DFT results

Within HSE06 with spin-orbit coupling where it matters, averaged at 300 K, over all directions, ZnCa4O5 (space group C2/m, #12) (carriers: both) is found to have a HSE06 mean hole effective mass m_h* of 2.83 m_e.
BaSHI (space group P63mc, #186) was studied in r2SCAN+rVV10, where its ρ equals 3.73 g/cc, its energy relative to competing phases equals 76 meV atom⁻¹ and its cohesion energy equals 3.75 eV per atom.
Within r²SCAN, the (11-20) surface of ZnGe(SO4)3 (space group R3c) is found to have a specific surface energy of 0.60 J/m^2.
Sc3Cu4Ge4 (space group Immm) (spin-orbit: if heavy) was studied in r²SCAN, where its r2SCAN square-wire resistivity ρ (w = 8 nm, T = 300 K, any SOC correction included) equals 35.0 micro-ohm cm.
Cs2AgCd (space group R3m) was studied in vdW-DF3-opt2, where its monolayer ionization potential equals 2.21 eV, its vacuum level difference across the freestanding monolayer equals 0.00 eV, its calculated E_g(monolayer) − E_g(bulk) equals 0.00 eV, its net magnetic moment per unit area of a freestanding monolayer equals 0 μB per nm² and its E_exf equals 10.5 meV/Å².
Within r2SCAN, with independent particles, SnAg3 (space group I4/mmm, #139) (gap: HSE06, wavelength: 248, period: 100, width: 30, height: 150) is found to have a film n at 248 nm of 1.22 and an imaginary refractive index k of the film at 248 nm of 1.69.
Within HSE, ScBiSr2O6 (space group P21/c, #14) is found to have a HSE06 lattice thermal conductivity in the a direction at room temperature from the phonon BTE of 3.76 W/mK, a lattice thermal conductivity along the b axis at room temperature from the Boltzmann transport equation with HSE06 of 3.59 W/mK, a κ_L along c at room temperature (HSE06, phonon BTE) of 3.86 W/mK, a cutoff MFP giving half of the total lattice thermal conductivity at room temperature by the BTE with the HSE06 hybrid functional of 46.5 nm, a directionally averaged lattice thermal conductivity κ_L of the isotopically pure crystal at room temperature from the HSE06 phonon BTE of 3.75 W/mK and a fractional four-phonon scattering rate Γ_4/Γ_tot of heat-carrying phonons at room temperature from the HSE06 Boltzmann transport equation (BTE) of 8.1 %.
Within r2SCAN+rVV10, GaBe2CuTe4 (space group I-4, #82) (temperature: 300) is found to have a highest principal lattice thermal conductivity (LTC) at room temperature from an r2SCAN phonon BTE calculation of 19.42 W/mK, a lattice contribution to the thermal conductivity at room temperature (directional average, single isotope per element, r2SCAN + BTE) of 19.84 W/mK, a four-phonon scattering fraction for heat-carrying modes at room temperature from the Boltzmann transport equation with r2SCAN of 9.1 %, a cutoff MFP giving half of the total lattice thermal conductivity at room temperature by the BTE with the r2SCAN meta-GGA of 230.4 nm, a lattice contribution to the thermal conductivity along a at room temperature (Boltzmann transport, r2SCAN functional) of 19.42 W/mK and a κ_lat,b (300 K, BTE, r2SCAN) of 19.42 W/mK.